Calculated properties

| formula | symmetry | theory | result |
|---|---|---|---|
| B2AsP | I-42d | the study of doping limits (r²SCAN+rVV10, against HSE06's band edges) | n-type doping limit below the CBM -0.31 eV; p-type Fermi-level pinning energy above the valence-band maximum -0.95 eV |
| Ba6La2Al3IrO15 | Cmc2_1, no. 36 | the study of doping limits (r²SCAN, against HSE06's band edges) | n-type doping limit below the CBM 2.59 eV |
| GeSb4Se7 | P-3m1, no. 164 | the study of doping limits (r²SCAN+rVV10, against HSE06's band edges) | n-type doping limit below the CBM 0.42 eV; p-type Fermi-level pinning energy above the valence-band maximum 0.07 eV |
| ZrSn3O8 | Pmn21 | the study of doping limits (r²SCAN, against HSE06's band edges) | n-type doping limit below the CBM -1.44 eV |
| Li6LaYAs4 | P-3m1, no. 164 | the study of doping limits (r²SCAN, against HSE06's band edges) | n-type doping limit below the CBM -0.59 eV |
| 24R-SiC | - | the study of doping limits (r²SCAN, against HSE06's band edges) | n-type doping limit below the CBM -1.88 eV; p-type Fermi-level pinning energy above the valence-band maximum -0.60 eV; min(n-type doping limit below CBM, p-type doping limit above VBM) -1.88 eV |
| KSr2Ca2N2ClF2 | R3m | the study of doping limits (r²SCAN, against HSE06's band edges) | n-type doping limit below the CBM 1.06 eV |
| 2-MnP4 | P-1 | the study of doping limits (r²SCAN, against HSE06's band edges) | n-type doping limit below the CBM -0.48 eV; p-type Fermi-level pinning energy above the valence-band maximum -0.88 eV; min(n-type doping limit below CBM, p-type doping limit above VBM) -0.88 eV |
| Rb4MgMoN4 | I222, no. 23 | the study of doping limits (r²SCAN, against HSE06's band edges) | n-type doping limit below the CBM 1.74 eV |
| Ba3Au2Se2 | P-3m1, no. 164 | the study of doping limits (r²SCAN, against HSE06's band edges) | n-type doping limit below the CBM -0.07 eV |
| RbGaSe2 | C2/c, no. 15 | the study of doping limits (r²SCAN+rVV10, against HSE06's band edges) | n-type doping limit below the CBM 0.13 eV |
| tetragonal Na3SbS4 | P-421c | the study of doping limits (r²SCAN+rVV10, against HSE06's band edges) | n-type doping limit below the CBM 0.84 eV |